DFT results

Q: What does DFT-PBEsol give for orthorhombic ZnAsP in I2₁2₁2₁?
A: The hole mass (harmonic mean over directions) is 0.212 m_e.

Task: estimate the DFT-r2SCAN result for orthorhombic ordered Na₀.₈K₀.₂I in Immm.
Answer: hole mass (harmonic mean over directions) 0.906 m_e

Q: What does r2SCAN+D4 give for monoclinic CdZn₅SSe₅ in Pm?
A: The hole mass (harmonic mean over directions) is 0.325 m_e.

Task: estimate the r2SCAN+D3(BJ) result for monoclinic AgAuBr₄ in C2/c.
Answer: hole mass (harmonic mean over directions) 1.004 m_e and highest zone-centre vibration of the computed cell 240.3 cm⁻¹

Q: What does DFT-r2SCAN give for tetragonal Sr₂TeH₂ in I4/mmm?
A: The hole mass (harmonic mean over directions) is 0.641 m_e.

Q: What does DFT-r2SCAN give for K2BaMgP2 in P-4m2?
A: The hole mass (harmonic mean over directions) is 2.984 m_e.

Q: What does DFT-PBEsol give for CaHg2Cd2S5 in Imm2?
A: The hole mass (harmonic mean over directions) is 0.830 m_e, the shear modulus (Hill average) is 8.51 GPa, the Young's modulus (Hill average) is 24.30 GPa, the Poisson's ratio (Hill average) is 0.428 and the longitudinal speed of sound in a polycrystal is 3.572 km/s.

Task: estimate the DFT-r2SCAN result for orthorhombic ordered Ba₀.₂₅Sr₀.₇₅S₀.₂₅Se₀.₇₅ in Pmmm.
Answer: hole mass (harmonic mean over directions) 0.509 m_e, highest zone-centre vibration of the computed cell 196.3 cm⁻¹ and energy of mixing from Ba4SSe3 and Sr4SSe3 in the Pmmm structure 16.90 meV/atom